Computed values

- Ti3Zn2O [P4132], (001) surface, 6.7 Å film: PET-MAD-S 1.6 (machine-learned potential) surface energy 2.20 J m⁻²
- trigonal intermetallic Co2AgAl [P3m1, no. 156], (11-20) slab, 4.0 Å film: EAM (force field) surface energy 1.52 J m⁻²
- orthorhombic Se2 Te1 Y2 [Immm, no. 71], (010) slab, 8.4 Å film: WC (remark: doubtful: it includes the strain energy of another functional's geometry) surface energy 0.40 J m⁻²
- rhombohedral sodium cadmium arsenide Na4CdAs2 [R-3m, no. 166], (11-20) slab, 7.7 Å film: PET-MAD-S 1.6 (machine-learned potential) surface energy 0.42 J m⁻²
- orthorhombic iron cobalt silicide Fe5Co6Si [Immm, no. 71], (001) slab, 11.8 Å film: r2SCAN meta-GGA surface energy 2.79 J m⁻²
- Sc4RhCu2Ga [R-3m], (10-10) surface, 6.6 Å film: HSE06 hybrid DFT (remark: doubtful: it includes the strain energy of another functional's geometry) surface energy 1.58 J m⁻²
- hexagonal Al1 N2 Si1 Ti4 [P-6m2, no. 187], (11-20) slab, 7.4 Å film: r²SCAN+D3(BJ) surface energy 2.72 J m⁻²
- tetragonal intermetallic Ni3In [I4/mmm, no. 139], (100) slab, 5.7 Å film: vdW-DF-C09 (remark: doubtful: it includes the strain energy of another functional's geometry) surface energy 2.26 J m⁻²
- rhombohedral BaBiO3 [R-3], (11-20) surface, 9.3 Å film: vdW-DF2 (remark: doubtful: it includes the strain energy of another functional's geometry) surface energy 0.68 J m⁻²
- hexagonal F1 Se1 Y1 [P63/mmc, no. 194], (11-20) slab, 5.9 Å film: HISS (remark: doubtful: it includes the strain energy of another functional's geometry) surface energy 0.83 J m⁻²
- CaMgSb2 [Pmmn], (100) surface, 10.9 Å film: PET-OMAD-S (machine-learned potential) surface energy 0.75 J m⁻²
- rhombohedral intermetallic Ti3Mo3Al2 [R32, no. 155], (10-10) slab, 10.2 Å film: DFT (PBEsol) surface energy 2.39 J m⁻²
- CsHgBrI2 [P21/m], (010) surface, 13.4 Å film: DFT (PBEsol) surface energy 0.06 J m⁻²
- MnCo4 [I4/m], (110) surface, 11.6 Å film: MEAM (force field) surface energy 1.99 J m⁻²
- orthorhombic ordered Ba0.5Sr0.5Ge [Pmc21, no. 26], (010) slab, 6.3 Å film: DFT (PBEsol) surface energy 0.63 J m⁻²
- tetragonal intermetallic TaRh4Al5 [P4/mmm, no. 123], (110) slab, 8.3 Å film: r²SCAN+SOC (remark: doubtful: it includes the strain energy of another functional's geometry) surface energy 2.08 J m⁻²
- tetragonal intermetallic Fe3Co2Ni3 [P4mm, no. 99], (110) slab, 6.9 Å film: DFT (PBEsol) surface energy 2.73 J m⁻²
- Rh2B [Pnma], (010) surface, 7.5 Å film: WC (remark: doubtful: it includes the strain energy of another functional's geometry) surface energy 2.23 J m⁻²
- monoclinic lanthanum copper fluoride LaCu2F6 [C2/m, no. 12], (110) slab, 14.7 Å film: r2SCAN meta-GGA surface energy 0.35 J m⁻²
- cubic yttrium indium carbide Y6In2C [Fm-3m, no. 225], (111) slab, 16.8 Å film: optB88-vdW (remark: doubtful: it includes the strain energy of another functional's geometry) surface energy 1.09 J m⁻²
- hexagonal zirconium zinc antimonide Zr6ZnSb2 [P-62m, no. 189], (10-10) slab, 6.6 Å film: BEEF-vdW (remark: doubtful: it includes the strain energy of another functional's geometry) surface energy 1.67 J m⁻²
- orthorhombic barium indium phosphide BaInP [Pnma, no. 62], (100) slab, 3.8 Å film: DFT (PBEsol) surface energy 0.59 J m⁻²
- trigonal C1 Cr1 Mo1 N1 [P-3m1, no. 164], (11-20) slab, 4.1 Å film: HSE06 hybrid DFT (remark: doubtful: it includes the strain energy of another functional's geometry) surface energy 3.17 J m⁻²
- trigonal calcium tin telluride Ca2SnTe3 [P-3m1, no. 164], (11-20) slab, 13.4 Å film: r2SCAN meta-GGA surface energy 0.50 J m⁻²